{"compound": "rhombohedral Al₃GaMn", "space_group": "R3̄m", "method": "r2SCAN", "formation energy [eV atom⁻¹]": -0.05}
{"compound": "monoclinic BiFeO₆SrTi", "space_group": "Pc", "method": "r2SCAN+U", "formation energy [eV atom⁻¹]": -2.48}
{"compound": "triclinic Bi₄O₇", "space_group": "P1̄", "method": "r2SCAN+rVV10", "formation energy [eV atom⁻¹]": -1.26}
{"compound": "cubic H₆La₂Mn", "space_group": "Fm3̄m", "method": "r2SCAN", "formation energy [eV atom⁻¹]": -0.53}
{"compound": "LuCuSb2", "space_group": "P4/nmm", "method": "rev-vdW-DF2", "formation energy [eV atom⁻¹]": -0.51}
{"compound": "Ta2CrOs", "space_group": "Fm-3m", "method": "r2SCAN", "formation energy [eV atom⁻¹]": -0.31}
{"compound": "monoclinic CaFe₄O₇Ra", "space_group": "Cc", "method": "r2SCAN+U", "formation energy [eV atom⁻¹]": -2.09}
{"compound": "NdTe2", "space_group": "P4/nmm", "method": "r2SCAN+rVV10", "formation energy [eV atom⁻¹]": -1.49}
{"compound": "P2-sodium cobalt oxide", "method": "r2SCAN+rVV10", "formation energy [eV atom⁻¹]": -1.62}
{"compound": "triclinic yttrium thiophosphate", "space_group": "P1̄", "method": "r2SCAN+rVV10", "formation energy [eV atom⁻¹]": -1.22}
{"compound": "Ba3As2O6", "space_group": "P-1", "method": "r2SCAN", "formation energy [eV atom⁻¹]": -2.45}
{"compound": "Bi10Se3", "space_group": "R-3m", "method": "r2SCAN+rVV10", "formation energy [eV atom⁻¹]": -0.16}